Simulation summary

[DFT (PBEsol)] B-doped wurtzite GaN with B on 4.17% of cation sites, (0001) film, biaxial strain ε = +1%, one quasi-random cation arrangement in a Ga46B2N48 cell (remark: not checked against measurements): kt² = 1.8 %
[DFT (PBEsol)] fcc iridium [Fm-3m, cubic], migration of the He interstitial, path: the lowest for long-range travel (remark: this method missed its lab check): activation volume for migration (positive when the barrier increases with pressure) = 0.7 Å3, rate of change of the diffusion barrier with equibiaxial tensile strain in the (111) plane, lowest value over orientations = -142 meV/%, rate of change of the diffusion barrier with equibiaxial tensile strain in the (111) plane, highest value over orientations = 89 meV/%, smallest signed change in migration barrier per unit tensile strain over all orientations, uniaxial stress along [100] = -20 meV/%, (∂E_m/∂ε)_max over orientations, uniaxial stress along [100], tension positive = 17 meV/%
[DD-r2SCAN] 4H-silicon carbide, point defect Ti_{i}, total spin moment of 1 μB in the +3 charge state and 2 μB in the +2 charge state (remark: such values missed their lab check): structural relaxation energy of the q = +3 state from the atomic positions of the q = +2 state = 0.38 eV, Huang-Rhys parameter for charge state +3, from the relaxed geometry of charge state +2 = 6.7, effective mode energy in charge state +3, one-dimensional +3/+2 configuration coordinate = 48 meV, structural relaxation energy of the q = +2 state from the atomic positions of the q = +3 state = 0.44 eV, Huang-Rhys parameter for charge state +2, from the relaxed geometry of charge state +3 = 7.4, effective mode energy in charge state +2, one-dimensional +3/+2 configuration coordinate = 53 meV
[r2SCAN+rVV10//rev-vdW-DF2] CF3C(O)CC(CF3)O adsorbed on Rh(111) (remark: the same calculation in rev-vdW-DF2 missed its lab check; the slab's lower magnetic state isn't used): energy of formation from H2O(g), CH4(g), HF(g) and H2(g) = 9.41 eV